According to hybrid DFT (HSE06), a neutral As-on-In antisite (next to 4 P) in tetragonal ordered In$_{0.8}$Ga$_{0.2}$P$_{0.8}$As$_{0.2}$ (I$\bar{4}$m2) (supercell size: 30 atoms, reference: pure elements) (remark: doubtful: it includes the strain energy of another functional's geometry) has a formation energy of 2.40 eV.